DFT-HSE06 run on (10-10) Rh2NiIn3 surface in P-3m1, no. 164, 11.6 Å film finished: calculated bandgap energy = 0.00 eV
DFT-r2SCAN run on (001) K2NbCl2Br4 surface in C2/m, no. 12, 11.8 Å film finished: average nearest-neighbor distance = 2.670 Å, vertical distance between the film's topmost and bottommost nuclei = 9.082 Å, shortest interatomic distance = 2.389 Å
DFT-HSE06 run on (11-20) TiV3C2P2 surface in P3m1, no. 156, 7.6 Å film (remark: doubtful: it includes the strain energy of another functional's geometry) finished: specific surface energy = 2.71 J m-2
PBEsol+D3(BJ) run on MgGaAlSe3Te in P1, no. 1 finished: formation energy from the elements = -0.72 eV per atom
DFT-HSE06 run on Sc4CuAg5 in Cmmm, no. 65 finished: formation energy from the elements = -0.26 eV per atom
DFT-HSE06 run on Rb2ScAgF6 in R-3, no. 148 finished: calculated bandgap energy = 5.32 eV
DFT (LDA) run on Ti2SbTe2 in R-3m, no. 166, isolated sheet, 3 layers finished: electron work function = 5.02 eV
r²SCAN0 run on Pb3Se2S in Cmcm, no. 63 finished: atomic volume = 28.7 Å³/atom
HSE12s run on (311) simple cubic Po surface, 11.9 Å film finished: mean density of states in a window of roughly ±0.2 eV centred on EF = 0.436 states/eV per atom
DFT-r2SCAN run on Pd3C in R-3c, no. 167 finished: atomic volume = 13.2 Å³/atom
DFT-PBEsol run on MgLa2N2 in I4/mmm, no. 139, Cd-on-Mg substitution (CdMg), 1 in 5 finished: substitutional energy = 0.29 eV
DFT-r2SCAN run on Hg3Te2Cl2 in I213, no. 199 finished: calculated largest Eg near the Fermi energy = 2.341 eV, calculated HOMO-LUMO gap = 2.341 eV; vs measured: band gap 3.0 eV
MS-PBEl run on In2AsSb in C2/m, (100) surface, 13.5 Å film (remark: doubtful: it includes the strain energy of another functional's geometry) finished: specific surface energy = 0.57 J m-2
DFT-r2SCAN run on Ru3CoNi2 in Cm, no. 8 finished: calculated bandgap energy = 0.00 eV
DFT-HSE06 run on ScTl2BiSe4 in P2/m, no. 10, neutral Bi vacancy (VBi), 32-atom cell finished: calculated largest Eg near the Fermi energy = 0.623 eV, calculated HOMO-LUMO gap = 0.000 eV
SOGGA run on Zr4V4RuNi3 in Amm2, no. 38, neutral Ru on the Zr site (Ru_Zr) (next to 6 Ni, 1 Ru, 5 V and 4 Zr), 36-atom cell finished: mean density of states in a window of roughly ±0.4 eV centred on EF = 1.118 states/eV per atom
PBEsol+U run on In2MnNiO6 in P21/c, (010) surface, 5.3 Å film finished: maximum spin magnetic moment on a single atom = 3.006 μB
DFT-r2SCAN run on Sc8As3SeS4 in R-3m, no. 166, Sn-on-As substitution (SnAs), 1 in 6 finished: unit-cell parameter a = 7.598 Å, c = 18.61 Å, avg. dopant–NN distance (6 neighbors) = 2.790 Å, per-atom volume change ΔV/V0 = 1.584 %
DFT-PBEsol run on Fe3Ir in R-3m, no. 166 finished: mean density of states in a window of roughly ±0.4 eV centred on EF = 0.871 states/eV per atom, spin polarization near EF = -2.20 %, maximum spin magnetic moment on a single atom = 2.661 μB
r²SCAN+D3(BJ) run on In6As5Sb in P-4m2, no. 115, Zn-on-In substitution (ZnIn) (site 3 of 3), 8.33% Zn (remark: doubtful) finished: net spin magnetisation per cell = 0.286 μB, maximum spin magnetic moment on a single atom = 0.048 μB
r²SCAN+rVV10 run on BaSr2CrF8 in P-1 finished: magnetization M = 0.33 Bohr magnetons per atom
LAK run on TeSeO4 in Pmc21 finished: threshold energy for strong absorption (10 per micrometer) = 4.511 eV, reflectance (589 nm) = 12.98 %, index of refraction n for 589 nm light = 2.126, k at 589 nm = 0.000, index of refraction n for 193 nm light = 2.110, k at 193 nm = 1.306
vdW-DF3-opt2 run on (10-10) Y3IrAg2 surface in P-3m1, no. 164, 8.6 Å film (remark: doubtful: it includes the strain energy of another functional's geometry) finished: specific surface energy = 1.26 J m-2
DFT-r2SCAN run on D019 Ti3Sn in P63/mmc, no. 194, Pb-on-Sn substitution (PbSn), 25% Pb finished: mean density of states in a window of roughly ±0.4 eV centred on EF = 1.129 states/eV per atom
DFT-r2SCAN run on K2UO4 in I4/mmm, Pu substituting for U, 1 in 5 finished: net spin magnetisation per cell = 1.998 μB, maximum spin magnetic moment on a single atom = 2.401 μB
DFT-r2SCAN run on Ti2InS in R3m, no. 160, neutral In vacancy (VIn), 28-atom cell finished: mean outward relaxation of the nearest neighbours around the defect = -0.046 Å, maximum displacement of a host atom from its unrelaxed position = 0.240 Å
HSEsol run on ordered Sr0.25Ca0.75Au in P4/mmm, no. 123 finished: mean density of states in a window of roughly ±0.4 eV centred on EF = 0.546 states/eV per atom
r²SCAN+SOC run on Sc8BiSb3S4 in Fmm2, no. 42 finished: mean density of states in a window of roughly ±0.4 eV centred on EF = 0.473 states/eV per atom
DFT-r2SCAN run on (11-20) TiMo2SiC4 surface in P3m1, no. 156, 5.0 Å film finished: E_vac − E_VBM = 4.11 eV
DFT-PBEsol run on GaAl4BP6 in P1, Pb substituting for Al (site 2 of 4), 1 in 8 finished: substitutional energy = 2.23 eV
DFT-PBEsol run on (100) Fe5Ni7 surface in C2/m, no. 12, 10.5 Å film finished: specific surface energy = 2.75 J m-2
B1WC run on ordered Sn0.5Ge0.5Se0.125Te0.875 in P1, no. 1, neutral Se on the Ge site (SeGe) (site 1 of 4), 32-atom cell finished: calculated largest Eg near the Fermi energy = 0.268 eV, calculated HOMO-LUMO gap = 0.000 eV